First-principles data

Task: estimate the r2SCAN+rVV10 result for C14H20CoN18S2 (P-1, triclinic).
Answer: 44 component of the elastic stiffness tensor in Voigt notation 7.9 GPa, 55 component of the elastic stiffness tensor in Voigt notation 6.5 GPa, 66 component of the elastic stiffness tensor in Voigt notation 8.8 GPa, 14 component of the elastic stiffness tensor in Voigt notation 0.3 GPa, 15 component of the elastic stiffness tensor in Voigt notation -2.1 GPa and 16 component of the elastic stiffness tensor in Voigt notation -5.7 GPa

Q: What does r2SCAN give for CaRuPF (P4/nmm, tetragonal)?
A: The 11 component of the elastic stiffness tensor in Voigt notation is 193 GPa, the 12 component of the elastic stiffness tensor in Voigt notation is 89.3 GPa, the 13 component of the elastic stiffness tensor in Voigt notation is 64.0 GPa, the 33 component of the elastic stiffness tensor in Voigt notation is 112 GPa, the 44 component of the elastic stiffness tensor in Voigt notation is 36.8 GPa and the 66 component of the elastic stiffness tensor in Voigt notation is 98.7 GPa.

Task: estimate the r2SCAN+rVV10 result for Tl3Sr2PaS6 (thallium strontium protactinium sulfide) (C2/m, monoclinic).
Answer: 44 component of the elastic stiffness tensor in Voigt notation 23.4 GPa, 55 component of the elastic stiffness tensor in Voigt notation 25.4 GPa, 66 component of the elastic stiffness tensor in Voigt notation 22.7 GPa, 15 component of the elastic stiffness tensor in Voigt notation -8.2 GPa, 25 component of the elastic stiffness tensor in Voigt notation 8.5 GPa and 35 component of the elastic stiffness tensor in Voigt notation 1.2 GPa

Task: estimate the r2SCAN+rVV10 result for In4BiTe2 (indium bismuth telluride) (C2/m, monoclinic).
Answer: 11 component of the elastic stiffness tensor in Voigt notation 43.5 GPa, 12 component of the elastic stiffness tensor in Voigt notation 25.8 GPa, 13 component of the elastic stiffness tensor in Voigt notation 31.6 GPa, 22 component of the elastic stiffness tensor in Voigt notation 59.0 GPa, 23 component of the elastic stiffness tensor in Voigt notation 26.1 GPa and 33 component of the elastic stiffness tensor in Voigt notation 40.9 GPa

Q: What does r2SCAN give for K2AlF5 (potassium aluminum fluoride) (P4/mmm, tetragonal)?
A: The 11 component of the elastic stiffness tensor in Voigt notation is 53.9 GPa, the 12 component of the elastic stiffness tensor in Voigt notation is 5.4 GPa, the 13 component of the elastic stiffness tensor in Voigt notation is 17.8 GPa, the 33 component of the elastic stiffness tensor in Voigt notation is 119 GPa, the 44 component of the elastic stiffness tensor in Voigt notation is 15.9 GPa and the 66 component of the elastic stiffness tensor in Voigt notation is 8.4 GPa.

Q: What does r2SCAN give for the La-Y-Mg compound La6Y5Mg (Immm, orthorhombic)?
A: The 11 component of the elastic stiffness tensor in Voigt notation is 50.3 GPa, the 12 component of the elastic stiffness tensor in Voigt notation is 30.1 GPa, the 13 component of the elastic stiffness tensor in Voigt notation is 10.9 GPa, the 22 component of the elastic stiffness tensor in Voigt notation is 40.5 GPa, the 23 component of the elastic stiffness tensor in Voigt notation is 27.1 GPa and the 33 component of the elastic stiffness tensor in Voigt notation is 53.1 GPa.

Task: estimate the r2SCAN result for CuPd3O6 (Cmmm) (remark: elastically unstable).
Answer: 44 component of the elastic stiffness tensor in Voigt notation -10.0 GPa, 55 component of the elastic stiffness tensor in Voigt notation 60.0 GPa and 66 component of the elastic stiffness tensor in Voigt notation 101 GPa

Task: estimate the r2SCAN result for ScTa3C4 (scandium tantalum carbide) (Cmmm, orthorhombic).
Answer: 44 component of the elastic stiffness tensor in Voigt notation 201 GPa, 55 component of the elastic stiffness tensor in Voigt notation 259 GPa and 66 component of the elastic stiffness tensor in Voigt notation 200 GPa

Task: estimate the r2SCAN+rVV10 result for C22H16Cd2N6O8 (P-1).
Answer: 45 component of the elastic stiffness tensor in Voigt notation -3.9 GPa, 46 component of the elastic stiffness tensor in Voigt notation 2.6 GPa and 56 component of the elastic stiffness tensor in Voigt notation -1.6 GPa

Task: estimate the r2SCAN result for Ti2Mn4Al3C3 (titanium manganese aluminum carbide) (C2/c, monoclinic).
Answer: 11 component of the elastic stiffness tensor in Voigt notation 268 GPa, 12 component of the elastic stiffness tensor in Voigt notation 35.3 GPa, 13 component of the elastic stiffness tensor in Voigt notation 75.7 GPa, 22 component of the elastic stiffness tensor in Voigt notation 267 GPa, 23 component of the elastic stiffness tensor in Voigt notation 74.8 GPa and 33 component of the elastic stiffness tensor in Voigt notation 225 GPa

Task: estimate the r2SCAN result for the Ca-Au-Sn compound CaAuSn (Imm2, orthorhombic).
Answer: 11 component of the elastic stiffness tensor in Voigt notation 141 GPa, 12 component of the elastic stiffness tensor in Voigt notation 29.7 GPa, 13 component of the elastic stiffness tensor in Voigt notation 63.0 GPa, 22 component of the elastic stiffness tensor in Voigt notation 75.4 GPa, 23 component of the elastic stiffness tensor in Voigt notation 33.4 GPa and 33 component of the elastic stiffness tensor in Voigt notation 134 GPa

Q: What does r2SCAN+U give for CrP2O7 (P2_1, monoclinic)?
A: The 11 component of the elastic stiffness tensor in Voigt notation is 183 GPa, the 12 component of the elastic stiffness tensor in Voigt notation is 34.2 GPa, the 13 component of the elastic stiffness tensor in Voigt notation is 46.9 GPa, the 22 component of the elastic stiffness tensor in Voigt notation is 112 GPa, the 23 component of the elastic stiffness tensor in Voigt notation is 67.7 GPa and the 33 component of the elastic stiffness tensor in Voigt notation is 114 GPa.

Task: estimate the r2SCAN+rVV10 result for BaCuScSe3 (P21/m).
Answer: 44 component of the elastic stiffness tensor in Voigt notation 31.7 GPa, 55 component of the elastic stiffness tensor in Voigt notation 26.7 GPa, 66 component of the elastic stiffness tensor in Voigt notation 44.3 GPa, 15 component of the elastic stiffness tensor in Voigt notation -7.4 GPa, 25 component of the elastic stiffness tensor in Voigt notation -2.0 GPa and 35 component of the elastic stiffness tensor in Voigt notation 2.5 GPa

Q: What does r2SCAN give for Sr3PdIrO6 (strontium palladium iridium oxide) (C2/c, monoclinic)?
A: The 11 component of the elastic stiffness tensor in Voigt notation is 161 GPa, the 12 component of the elastic stiffness tensor in Voigt notation is 84.5 GPa, the 13 component of the elastic stiffness tensor in Voigt notation is 92.2 GPa, the 22 component of the elastic stiffness tensor in Voigt notation is 159 GPa, the 23 component of the elastic stiffness tensor in Voigt notation is 64.1 GPa and the 33 component of the elastic stiffness tensor in Voigt notation is 199 GPa.

Task: estimate the r2SCAN result for ScHf5N4 (scandium hafnium nitride) (C2/m, monoclinic).
Answer: 46 component of the elastic stiffness tensor in Voigt notation -3.6 GPa

Q: What does r2SCAN give for the Rh-Pt-Zn compound Rh3Pt4Zn2 (C2/m, monoclinic)?
A: The 46 component of the elastic stiffness tensor in Voigt notation is 3.9 GPa.

Q: What does r2SCAN give for Sr2CaTeO6 (P21/c)?
A: The 44 component of the elastic stiffness tensor in Voigt notation is 67.8 GPa, the 55 component of the elastic stiffness tensor in Voigt notation is 61.2 GPa, the 66 component of the elastic stiffness tensor in Voigt notation is 73.8 GPa, the 15 component of the elastic stiffness tensor in Voigt notation is -1.7 GPa, the 25 component of the elastic stiffness tensor in Voigt notation is 7.6 GPa and the 35 component of the elastic stiffness tensor in Voigt notation is -9.7 GPa.

Q: What does r2SCAN+U give for SrCoP2O7 (P2_1/c, monoclinic)?
A: The 11 component of the elastic stiffness tensor in Voigt notation is 129 GPa, the 12 component of the elastic stiffness tensor in Voigt notation is 55.5 GPa, the 13 component of the elastic stiffness tensor in Voigt notation is 44.5 GPa, the 22 component of the elastic stiffness tensor in Voigt notation is 142 GPa, the 23 component of the elastic stiffness tensor in Voigt notation is 42.2 GPa and the 33 component of the elastic stiffness tensor in Voigt notation is 103 GPa.

Q: What does r2SCAN+rVV10 give for C9H5N3S (P-1, triclinic)?
A: The 44 component of the elastic stiffness tensor in Voigt notation is 10.4 GPa, the 55 component of the elastic stiffness tensor in Voigt notation is 6.2 GPa, the 66 component of the elastic stiffness tensor in Voigt notation is 4.5 GPa, the 14 component of the elastic stiffness tensor in Voigt notation is 3.2 GPa, the 15 component of the elastic stiffness tensor in Voigt notation is -0.4 GPa and the 16 component of the elastic stiffness tensor in Voigt notation is 0.3 GPa.

Q: What does r2SCAN+rVV10 give for cubic K2TeBr6?
A: The 11 component of the elastic stiffness tensor in Voigt notation is 25.3 GPa, the 12 component of the elastic stiffness tensor in Voigt notation is 13.4 GPa and the 44 component of the elastic stiffness tensor in Voigt notation is 10.4 GPa.

Q: What does r2SCAN give for Bi4Ru2O11 (bismuth ruthenium oxide) (P-1, triclinic)?
A: The 45 component of the elastic stiffness tensor in Voigt notation is -2.1 GPa, the 46 component of the elastic stiffness tensor in Voigt notation is -12.5 GPa and the 56 component of the elastic stiffness tensor in Voigt notation is 0.4 GPa.

Q: What does r2SCAN give for LiNb10O18 (lithium niobium oxide) (P2_1/c, monoclinic)?
A: The 46 component of the elastic stiffness tensor in Voigt notation is 23.5 GPa.

Q: What does r2SCAN give for the Zr-Rh-Sn compound Zr2Rh5Sn (Pbam, orthorhombic)?
A: The 44 component of the elastic stiffness tensor in Voigt notation is 117 GPa, the 55 component of the elastic stiffness tensor in Voigt notation is 120 GPa and the 66 component of the elastic stiffness tensor in Voigt notation is 73.3 GPa.

Task: estimate the r2SCAN result for the Th-Ru compound ThRu (Cmcm, orthorhombic).
Answer: 44 component of the elastic stiffness tensor in Voigt notation 46.4 GPa, 55 component of the elastic stiffness tensor in Voigt notation 21.5 GPa and 66 component of the elastic stiffness tensor in Voigt notation 21.1 GPa